DFT results

r2SCAN+rVV10 run on monoclinic Hf0.5Zr0.5O2, space group P21/c, doped with europium (6.25% of cation sites) and containing 1.56% compensating oxygen vacancies, unstressed, disorder represented by a single Hf15Zr15Eu2O63 quasirandom cell finished: mean Eu charge state from Bader partitioning, positive for electron loss = 2.21 e, mean Hf charge state from Bader partitioning, positive for electron loss = 2.72 e, mean Zr charge state from Bader partitioning, positive for electron loss = 2.67 e, mean O charge state from Bader partitioning, positive for electron loss = -1.35 e